Calculated properties

r2SCAN gives Ge₉C(100) (#44) (3.8 Å thick film) an E_vac − E_CBM of 4.28 eV.